First-principles data

Compound; Symmetry; System; Functional; Result
RuCuAl2; Fm-3m; (110) slab, slab thickness = 8.4 Å; DFT-HSE06; density of states within about 0.2 eV of the Fermi energy 0.296 states/eV per atom
Ta2W; P-3m1; (10-10) slab, slab thickness = 7.9 Å; TM; density of states within about 0.2 eV of the Fermi energy 1.228 states/eV per atom
YZrBi; I4/mmm; (100) slab, slab thickness = 4.3 Å; r2SCAN+SOC; density of states within about 0.2 eV of the Fermi energy 1.574 states/eV per atom
RuNi5Al6; Cmmm; (010) slab, slab thickness = 18.4 Å; DFT (LDA); density of states within about 0.2 eV of the Fermi energy 0.485 states/eV per atom
Mo2Co3Si4; Imm2; (010) slab, slab thickness = 11.6 Å; SOGGA; density of states within about 0.2 eV of the Fermi energy 0.398 states/eV per atom
TaVGe; P4/nmm; -; DFT-PBEsol; density of states within about 0.2 eV of the Fermi energy 0.570 states/eV per atom
LaCoNiP2; -; (100) surface slab, thickness ~8 Å, Gd replacing the outermost La atoms; DFT-PBEsol; "density of states within about 0.2 eV of the Fermi energy 0.648 states/eV per atom; spin polarisation in the vicinity of the Fermi level -6.81 %; largest single-site spin moment (m_max) 6.951 μ_B"
TbNi2B2C; I4/mmm; (100) slab, slab thickness = 5.2 Å; HSE12; "density of states within about 0.2 eV of the Fermi energy 0.289 states/eV per atom; spin polarisation in the vicinity of the Fermi level 10.61 %; largest single-site spin moment (m_max) 6.057 μ_B"
TbRh2B2C; I4/mmm; (100) slab, slab thickness = 3.8 Å; DFT-PBEsol; "density of states within about 0.2 eV of the Fermi energy 1.533 states/eV per atom; spin polarisation in the vicinity of the Fermi level -74.12 %; largest single-site spin moment (m_max) 5.773 μ_B"
Ti2NbSn; Cmcm; (110) slab, slab thickness = 10.4 Å; DFT-r2SCAN; density of states within about 0.2 eV of the Fermi energy 0.937 states/eV per atom
NbSiSb; P4/nmm; (100) slab, slab thickness = 9.1 Å; DFT-r2SCAN; density of states within about 0.2 eV of the Fermi energy 0.500 states/eV per atom
Sc2PtPd; -; (110) surface slab, thickness ~9 Å, Ni replacing the outermost Pd atoms; DFT-r2SCAN; density of states within about 0.2 eV of the Fermi energy 0.548 states/eV per atom
La5RuTe4; -; (001) surface slab, approximately 10 Å thick, indexed in the ordered unit cell, with Ti on the outermost Ru sites; DFT-r2SCAN; "density of states within about 0.2 eV of the Fermi energy 0.444 states/eV per atom; spin polarisation in the vicinity of the Fermi level 27.76 %; largest single-site spin moment (m_max) 2.138 μ_B"
Ti4Nb3Pt2; -; (10-10) surface slab, approximately 8 Å thick, indexed in the ordered unit cell, with Pd on the outermost Pt sites; rev-vdW-DF2; density of states within about 0.2 eV of the Fermi energy 0.981 states/eV per atom
YCoSn; Pnma; (100) slab, slab thickness = 14.4 Å; EV93; density of states within about 0.2 eV of the Fermi energy 0.728 states/eV per atom
Pd6AuSb2; C2/m; -; DFT-HSE06; density of states within about 0.2 eV of the Fermi energy 0.315 states/eV per atom